r2SCAN ΔSCF on r2SCAN+rVV10 geometries predicts that an O atom (in HO2; bonded to H and O, and to Hf of the surface; donating an H bond to O) of reacted H2O2 (split into HO2 (on Hf) and H (on O)) on bare monoclinic HfO2(001) (coverage 0.95 per nm²) (remark: its lab check passed, but had no case like this; the surface is metastable, as it has a lower form; other products may be lower; less sure, as electrons probably drifted into a level that the hole pulls down) has a BE(O 1s) relative to E_vac of the surface prior to adsorption (single-line experimental calibration) of 539.17 eV, an O 1s relative binding energy (substrate line set to zero) of 3.12 eV and a final-state component of the O 1s CLS (referenced to the substrate line) of 0.73 eV.
r2SCAN ΔSCF on r2SCAN+rVV10 geometries predicts that a surface O atom (bonded to 2 Zr, and to C of the adsorbate; level with the adsorbate-free surface's top heavy atom) beside intact adsorbed EtCOOH on clean m-ZrO2(-111) (coverage = 0.75/nm2) (remark: its lab check passed, but had no case like this; at best metastable, as a reacted form is lower; a bond of the surface opens) has a BE(O 1s) relative to E_vac of the surface prior to adsorption (single-line experimental calibration) of 536.53 eV, an O 1s relative binding energy (substrate line set to zero) of 1.38 eV, an initial-state contribution to the substrate-referenced oxygen 1s binding-energy shift of 0.67 eV and a final-state component of the O 1s CLS (referenced to the substrate line) of 0.71 eV.
PBEsol ΔSCF on r2SCAN+rVV10 geometries predicts that an O atom (in CHO2; bonded to C, and to Ti of the surface; one of 2 alike) of reacted HCOOH (split into CHO2 (on Ti) and H (on O)) on bare r-TiO2(110) (rutile phase) (coverage = 0.87/nm2) (remark: other products may be lower) has a BE(O 1s) relative to E_vac of the surface prior to adsorption (single-line experimental calibration) of 538.06 eV and an O 1s relative binding energy (substrate line set to zero) of 1.94 eV.
PBEsol ΔSCF on r2SCAN+rVV10 geometries predicts that a surface O atom (bonded to Al, and to Si of the adsorbate; level with the adsorbate-free surface's top heavy atom) beside the adsorbed product of the step O-H* + SiH3(NiPr2) → O-SiH3* + HNiPr2 on AlN(10-10) with 1 ML of OH on Al and 1 ML of H on N (1 ML = one per top-layer atom of that element) (coverage = 1.08/nm2) (remark: its lab check passed, but had no case like this; the surface is metastable, as it has a lower form; the product may have lower forms) has a BE(O 1s) relative to E_vac of the surface prior to adsorption (single-line experimental calibration) of 536.07 eV.
r2SCAN ΔSCF on r2SCAN+rVV10 geometries gives a surface O atom (bonded to 5 La; 3.3 Å below the adsorbate-free surface's top heavy atom) beside reacted Cl2 (split into 2 × Cl (on La)) on hydroxyl-covered hexagonal La2O3(0001) bearing 10.0 OH groups per square nanometer (coverage = 0.83/nm2) (remark: its lab check passed, but had no case like this; one of several forms of this termination; the surface is metastable, as it has a lower form; other products may be lower; a little less sure, as it converged slowly) a BE(O 1s) relative to E_vac of the surface prior to adsorption (single-line experimental calibration) of 531.77 eV.
PBEsol ΔSCF on r2SCAN+rVV10 geometries predicts that a surface O atom (bonded to Si, and to Ru of the adsorbate; accepting an H bond from O; 0.5 Å below the adsorbate-free surface's top heavy atom) beside the adsorbed product of the step O-Ru(C5H5)* + O3 → O-Ru(C5H5O3)* (earlier: RuCp2 binds at O-H and loses Cp as CpH) on α-cristobalite SiO2(101) with 4.9 single silanols per nm² (coverage 0.61 per nm²) (remark: its lab check passed, but had no case like this; the product may have lower forms) has a BE(O 1s) relative to E_vac of the surface prior to adsorption (single-line experimental calibration) of 536.32 eV and an O 1s relative binding energy (substrate line set to zero) of -1.63 eV.
r2SCAN ΔSCF on r2SCAN+rVV10 geometries predicts that an O atom (bonded to C and Ti, and to Si of the surface; one of 2 alike) of intact adsorbed Ti(OiPr)4 on β-Si3N4 (0001) surface without adsorbates (coverage = 0.67/nm2) (remark: its lab check passed, but had no case like this; the surface is metastable, as it has a lower form) has a BE(O 1s) relative to E_vac of the surface prior to adsorption (single-line experimental calibration) of 538.36 eV.
r2SCAN ΔSCF on r2SCAN+rVV10 geometries gives a surface O atom (bonded to 3 Al, and to Ti of the adsorbate; level with the adsorbate-free surface's top heavy atom; O-Al 1.83 to 2.09 Å, O-adsorbate Ti 1.98 Å; one of 2 alike) beside intact adsorbed TiI4 on bare (0001) surface of α-Al2O3 (coverage = 0.73/nm2) (remark: its lab check passed, but had no case like this; partly dissociated, with a bond stretched by over 18%; at best metastable, as a reacted form is lower) a BE(O 1s) relative to E_vac of the surface prior to adsorption (single-line experimental calibration) of 536.19 eV, an O 1s relative binding energy (substrate line set to zero) of 0.85 eV, an initial-state contribution to the substrate-referenced oxygen 1s binding-energy shift of 1.42 eV and a final-state component of the O 1s CLS (referenced to the substrate line) of -0.57 eV.